We ran DFT-r2SCAN on EuTiN2 (R-3m, rhombohedral) and found that its calculated density is 7.73 g/cm³, its energy above the convex hull of competing phases is 113 meV atom⁻¹, its cohesive energy (E_coh) is 5.65 eV/atom and its N(EF) is 0.53 per eV per atom. We ran DFT-r2SCAN on KScCr2O8 (C2/m, monoclinic) and found that its calculated density is 2.71 g/cm³, its energy above the convex hull of competing phases is -66 meV atom⁻¹ and its cohesive energy (E_coh) is 5.25 eV/atom. When Rb2NaBiF6 (P21/c, monoclinic) is calculated with r2SCAN, of the electrons alone, at long wavelengths, the index of refraction (n) is 1.499 and the birefringence is 0.004. We ran optB86b-vdW on CsNa2Au3P2 (R-3m) and found that its atomic volume is 24.5 Å3/atom. When TlPd2S3 (P-3m1) is calculated with r2SCAN, of the electrons alone, at long wavelengths, the index of refraction (n) is 4.010 and the birefringence is 0.263. We ran DFT-r2SCAN on K2SrMgI6 (Cmc21) and found that its E_form is -1.63 eV/atom. When LiScIrGa (F-43m, cubic) is calculated with DFT-r2SCAN, the E_form is -0.71 eV/atom. We ran DFT-r2SCAN on NaSbTe2 (R-3m, rhombohedral) and found that its atomic volume is 31.7 Å3/atom. When LiZr2Pb (Fm-3m, cubic) is calculated with DFT-r2SCAN, the calculated density is 7.70 g/cm³, the energy above the convex hull of competing phases is 245 meV atom⁻¹, the cohesive energy (E_coh) is 4.00 eV/atom and the N(EF) is 0.63 per eV per atom. When Na2Li4Br3Cl3 (Cm, monoclinic) is calculated with DFT-PBEsol, the e33,max is 0.64 C/m², the max. k_t² is 30.5 %, the maximum thickness-shear electromechanical coupling coefficient k² is 56.5 %, the largest thin-film transverse piezoelectric coefficient e31,f is 0.89 C/m² and the maximum energy harvesting figure of merit e31,f²/ε is 10.4 GPa. When SrTb2MgO5 (Immm, orthorhombic) is calculated with DFT-r2SCAN (remark: 4f moments left out), the net magnetic moment μ is 0.00 μB/atom. When Li2BeCl4 (R-3) is calculated with DFT-r2SCAN, the E_form is -1.88 eV/atom. When Li2BeCl4 (phase not stated) is measured, the formation enthalpy is -1320 kJ/mol (298 K). We ran PBEsol, for the best-conducting or the mean polarisation on Sr2GaSiC6 (P-6m2) (wavelength: 800, thickness: 10) and found that its energy of the first plasmon for the polarisation of highest conductivity or averaged over polarisations is 8.00 eV. When Zn2GeSiAs4 (P2221, orthorhombic) is calculated with r2SCAN+rVV10, the highest hole effective mass in any crystal direction is 0.38 mₑ, the separation ΔE between the top valence band and the next lower band at the hole band edge is 0.10 eV, the smallest splitting between the lowest and next conduction bands near the conduction band minimum is 0.00 eV, the smallest energy separation to the next band among states near the valence band maximum is 0.03 eV, the energy of the lowest opposite-spin conduction state above the conduction band minimum is 0.00 eV and the energy separation between the VBM and the opposite-spin valence band edge is 0.00 eV. When CaLa2SbPo2 (P-3m1) is calculated with r2SCAN+rVV10, the atomic volume is 35.1 Å3/atom. When PbBiVO5 (P-1) is calculated with DFT-r2SCAN, the net magnetic moment μ is 0.00 μB/atom. When ScRhSb (Pnma, orthorhombic) is calculated with DFT-r2SCAN, the E_form is -0.99 eV/atom. When CrSeBr (chromium selenide bromide) (Pmmn, orthorhombic) is calculated with DFT-r2SCAN (remark: the magnetic order is undecided), the maximum on-site magnetic moment is 2.92 Bohr magnetons, the net magnetization is 0.46 T and the FM stabilisation energy against the most favourable competing order is 0.0 meV per magnetic atom. We ran DFT-r2SCAN on NaSr2SbO (Cmcm, orthorhombic) and found that its atomic volume is 25.6 Å3/atom. When Cs2ZrSeCl4 (Cmcm) is calculated with DFT-r2SCAN, the E_form is -2.15 eV/atom. We ran r2SCAN+rVV10 on SeO2 (selenium dioxide) (P42/mbc, tetragonal) and found that its net magnetic moment μ is 0.00 μB/atom. We ran r2SCAN+rVV10 on InPS4 (I-4, tetragonal) and found that its frequency of the softest optical mode at the Brillouin-zone center is 88 cm⁻¹, its maximum phonon frequency ω_max at Γ (with NAC) is 578 cm⁻¹ and its mean polar phonon frequency is 126 cm⁻¹. We ran DFT-r2SCAN on BaAgO2 (P42/mmc, tetragonal) (spin-unpolarized) and found that its atomic volume is 17.5 Å3/atom. When LaPdSiH (P4/nmm, tetragonal) is calculated with DFT-r2SCAN, the net magnetic moment μ is 0.00 μB/atom. When TlIn3Br4 (Amm2, orthorhombic) is calculated with optB86b-vdW, the atomic volume is 32.2 Å3/atom. We ran DFT-HSE06 on RbNbO2 (P63/mmc, hexagonal) and found that its computed band-gap energy is 1.44 eV. When ZnInGaTe4 (I-4, tetragonal) is calculated with r2SCAN+rVV10, the calculated density is 5.69 g/cm³, the energy above the convex hull of competing phases is 4 meV atom⁻¹ and the cohesive energy (E_coh) is 2.94 eV/atom. When ordered chalcopyrite zinc tin phosphide is calculated with HSE06 with spin-orbit coupling, the offset of the smallest direct gap above the band gap from the HSE06 hybrid functional with spin-orbit interaction is 0.00 eV and the HSE06 VBM valley splitting is 0.000 meV. We ran r2SCAN+rVV10 on K2CaSiTe4 (I-42m, tetragonal) and found that its computed min. direct gap is 1.54 eV. When YBi2O4Cl (P4/mmm, tetragonal) is calculated with r2SCAN+rVV10 (remark: without LO-TO splitting), the highest Γ-point phonon frequency is 553 cm⁻¹. We ran r2SCAN+rVV10 on CaAg2HgCl6 (R-3) and found that its net magnetic moment μ is 0.00 μB/atom. When Rb2CdF4 (I4/mmm, tetragonal) (gap: HSE06, wavelength: 589, thickness: 500) is calculated with an independent-particle absorption spectrum (r2SCAN+rVV10, shifted to HSE06's gap), the Abbe no. is 82.6.